Calculated properties

According to r2SCAN+rVV10 on rev-vdW-DF2 geometries, an ordered monolayer of the sulfonic acid C8H18O3S (R-SO3H → RSO3* + H*, R = octyl, H* on a surface anion) on pristine (100) face of MgO (packing density 4.55 molecules/nm², 2 per supercell) (remark: not checked against measurements) has a SAM formation energy per molecule vs the unfunctionalized surface and gas-phase precursor (negative if exothermic) of -2.84 eV.
At the r²SCAN level, an In atom (bonded to 5 O at 2.09 to 2.21 Å) in amorphous indium zinc oxide with an atomic In:Zn ratio of 1:2 (undefected host, quenched structure no. 3) (remark: such values missed their lab check, which had only other elements; a learned potential made the glass) shows a ¹¹⁵In C_Q of 213 MHz and an electric-field-gradient (EFG) asymmetry η of 0.53.
At the r2SCAN+rVV10 level, the added Co atom (originally bonded to 4 Cl) carrying 2 NMe3 on CoCl2(10-14) plus one CoCl2 unit (surface area of 1.49 nm² per cell) shows an atoms-in-molecules (AIM) Bader charge of Co of 1.17 e, a total net charge on the ligands (Bader) of 0.27 e, an outward atomic displacement of Co of 1.64 Å, a shortest cobalt–surface bond length of 2.23 Å and a no. of Co-surface bonds left of 2.
According to HSE06 ΔSCF on r2SCAN geometries, an O atom (neighbours In at 2.00 Å (which has 4 O), In at 2.08 Å (6 O), In at 2.14 Å (4 O); 3.24 Å from the defect) at an O vacancy holding one H (charge -1; as H on metal; the missing O was bonded to 3 In and 1 Zn; nearest metals Zn at 1.7 Å, In at 1.9 Å, In at 2.0 Å, In at 2.4 Å and Ga at 3.7 Å) in a-In–Ga–Zn–O with cation ratio In:Ga:Zn = 2:1:1 (remark: not checked against measurements; a learned potential made the glass; it may ionize in a larger cell; metals trap two of the electrons, and in HSE06 such forms are almost never as stable as charge +1; without the cell's charged background, about 0.2 eV higher per unit of positive charge) has an O 1s core-level shift (CLS) from the mean O binding energy in the pristine film of -1.00 eV.
At the PBEsol ΔSCF on r2SCAN+rVV10 geometries level, an N atom (in C6H18N3Zr; bonded to 2 C and Zr) of the adsorbed product of the step O-H* + Zr(NMe2)4 → O-Zr(NMe2)3* + HNMe2 on hydroxylated anatase TiO2(001) at a terminal OH coverage of 4.7 nm⁻² (adsorbed at a surface density of 0.78 × 10¹⁴ per cm²) (remark: its lab check passed, but had no case like this; the real surface's full reconstruction is left out; the product may have lower forms) shows a BE(N 1s) relative to E_vac of the surface prior to adsorption (single-line experimental calibration) of 403.17 eV.
At the binary-encounter-Bethe (BEB) theory on G0W0 levels//ωB97X-D3(BJ) level, gaseous ZrCpF2 (name: (cyclopentadienyl)difluorozirconium) (remark: not checked against measurements) shows an electron-impact total ionization cross section (TICS) at 8 eV of 0.195 Å², an electron-impact total ionization cross section (TICS) at 10 eV of 0.603 Å², an electron-impact total ionization cross section (TICS) at 12 eV of 1.44 Å², an electron-impact total ionization cross section (TICS) at 15 eV of 2.90 Å², an electron-impact total ionization cross section (TICS) at 20 eV of 6.51 Å² and an electron-impact total ionization cross section (TICS) at 30 eV of 11.9 Å².
At the PBE0-D3(BJ)/SMD//B3LYP-D4 level, B-O bond cleavage in BF2-OSi(OH)3 (a borosilicate glass cluster model) by F⁻ in aqueous solution (associative pathway, 3 additional explicit waters, etchant concentration 1 mol/L) (remark: this method missed its lab check; the change with temperature is unreliable; the vibrations don't confirm a saddle) shows a log10 of the reaction rate per bond in 1/s from the Eyring equation at 80 °C with 1 M etchant of -1.0.
At the r²SCAN level, O_i point defect near the interface of a-HfO2 on a-SiO2 (in a-SiO2, 5.0 Å from interface 1, nearest neighbours 1 O + 1 Si (q = 0) and 2 Si (q = -2)) (remark: one site in one model; shallow levels aren't counted) shows a preferred charge state for a Fermi level at the valence band top of amorphous HfO2 of 0.00 e and a q at E_F = E_CBM of amorphous HfO2 of -2 e.
According to r²SCAN, a Si vacancy with added 3 H near the interface of Si3N4 on Si(001) (3.8 Å into the Si from interface 1) (remark: one site in one model; the defect moves or rebonds away from this site; includes a wider rearrangement of the stack; its rebonding leaves an atom further out short of a bond; not checked against measurements) has a binding energy (positive if bound) relative to 3 separate atoms of interstitial H 8.5 Å into the Si (Fermi level at mid-gap of Si) of 5.96 eV.
According to rev-vdW-DF2, the band of the less bonded S-H stretch of hydrogen-bonded SH2 bonded to Zn (2 modes per cell) at the reacting site before the step S-H* + MoO2Cl2 → S-MoO2Cl* + HCl on (110) face of zinc-blende ZnS covered with one H2S per outermost zinc atom, with one in three molecules dissociated into SH and H (in-plane cell area of 1.2 nm²) has a mean harmonic wavenumber weighted by IR intensity of 2341 1/cm.
According to transition-state theory on r2SCAN+rVV10, the reaction OH* + H* → O* + H2(g) (elimination from an adsorbed fragment; the group's H leaves with the other site's H) at two neighbouring top atoms (In-OH and In-H) on otherwise H-terminated InN(0001) (3/4 ML H, 1.30 nm² supercell) (remark: not checked against measurements; the surface rearranged as it relaxed) has a log10[k(400 °C)/s⁻¹] of 3.3, a log10[k(550 °C)/s⁻¹] of 5.0 and a log10[k(700 °C)/s⁻¹] of 6.2.
According to harmonic transition-state theory on rev-vdW-DF2, the bond scission of adsorbed CFO that gives CF* and O* on iridium (100) (remark: this method missed its lab check on barriers) has a log₁₀ of the forward rate constant k_f (s⁻¹) at 200 °C of 4.8, a log₁₀ of the forward rate constant k_f (s⁻¹) at 300 °C of 6.2, a log₁₀ of the forward rate constant k_f (s⁻¹) at 400 °C of 7.1 and a log10(k_rev/s⁻¹) at 300 °C, per site at unit coverages of 5.6.
At the HSE06-D3(BJ)//r2SCAN+rVV10 with a CCSD(T) cluster correction level, the etch step (*Ge)(*Si)SiCl2 + Cl(g) → (*Ge)SiCl3 + *Si• (Cl• breaking the Si-Si back bond; once the site has reacted with 1 Cl2) on Si0.5Ge0.5(100)-(2×1), with one Cl on each dimer atom (1.22 nm² cell) (remark: not checked against measurements; includes the strain of a crowded layer; one random arrangement of the alloy; without the halogen atom's spin-orbit coupling) shows a pre-reaction adsorption energy, negative for a bound state of -0.22 eV.
According to HSE, a Ru dopant on a Pb site in galena (lead sulphide) [#225] (chemical potentials referenced to the elemental phases) (remark: a hybrid suits this metal reservoir poorly; not checked against measurements) has a defect formation energy with E_F halfway between the VBM and CBM of 1.77 eV, a defect charge state q (E_F at midgap) of 1 e, a defect formation energy of the +1 charge state for E_F at the valence band edge of 1.37 eV and a defect formation energy of the 0 charge state for E_F at the valence band edge of 1.86 eV.
At the r2SCAN on HSE06 geometries level, a complex of a native O interstitial and a Zr dopant on a Ga site in β-gallia (q = 0, S = 1/2, 6-fold coordinated Ga site with a mean O–Ga distance of 2.00 Å, approximate C1 symmetry) (remark: this charge is never the stable one) shows an integrated spin density summed over all Ga sites of -0.02 electrons, an integrated spin density summed over all O sites of 1.03 electrons and an integrated spin density summed over all Zr sites of -0.01 electrons.
According to r2SCAN+rVV10, the band of the bend of NH bonded to two Si (the higher in wavenumber of 2 such; one mode per cell) at the reacting site before the step N-MoF5* + NH3 → N-MoF4(NH2)* + HF (earlier: MoF6 binds at N-H and loses F as HF; one surface proton had also moved) on β-Si3N4(0001) surface terminated with 6.0 NH2 and 6.0 NH per nm² (in-plane cell area of 1.5 nm²) (remark: not checked against measurements) has an infrared band strength per cell for out-of-plane polarisation of 4.7 km/mol.